1. electron-induced ion-pair dissociation of gaseous SiCl$_{2}$(AsH$_{3}$) into AsH$_{3}$⁺ and SiCl$_{2}$⁻: r2SCAN-D4//ωB97X-D3(BJ) (remark: not checked against measurements) reaction threshold energy from thermochemistry at 0 K 8.63 eV
2. dissociative (e,2e) reaction of gas-phase NbOCl$_{2}$ leading to neutral NbOCl and the Cl⁺ ion: CCSD(T)//ωB97X-D3(BJ) (remark: not checked against measurements; some of this molecule's thresholds have a large triples correction) reaction threshold energy from thermochemistry at 0 K 17.81 eV
3. gas-phase dissociative electron attachment e⁻ + Ge(OEt) → Ge + OEt⁻: CCSD(T)//ωB97X-D3(BJ) (remark: not checked against measurements; an atom's spin-orbit lowering may be too small) reaction threshold energy from thermochemistry at 0 K 2.06 eV
4. the gas-phase dissociative electron attachment e⁻ + ZrCl3(NCO) → ZrCl3 + NCO⁻: PBE0-D3(BJ)//ωB97X-D3(BJ) (remark: not checked against measurements) reaction threshold energy from thermochemistry at 0 K 1.58 eV
5. the gas-phase dissociative ionization e⁻ + ZnH(OSiMe3) → ZnH⁺ + OSiMe3 + 2 e⁻: PBE0-D3(BJ)//ωB97X-D3(BJ) (remark: not checked against measurements) reaction threshold energy from thermochemistry at 0 K 12.31 eV
6. the gas-phase dissociative ionization e⁻ + SeH(OtBu) → Se(OtBu)⁺ + H + 2 e⁻: ωB97M-V//ωB97X-D3(BJ) (remark: not checked against measurements) reaction threshold energy from thermochemistry at 0 K 11.11 eV
7. gas-phase dissociative electron attachment e⁻ + PHMe2 → PMe2⁻ + H: ωB97M-V//ωB97X-D3(BJ) (remark: not checked against measurements) reaction threshold energy from thermochemistry at 0 K 2.79 eV
8. EI fragmentation pathway TiCl + e⁻ → Ti⁺ + Cl + 2e⁻ (gas phase): r2SCAN-D4//ωB97X-D3(BJ) (remark: not checked against measurements) reaction threshold energy from thermochemistry at 0 K 11.27 eV